Calculated properties

PBEsol run on 4H-ZnS finished: relative energy E_rel vs. the R3m (form 1) polymorph = -0.19 meV per atom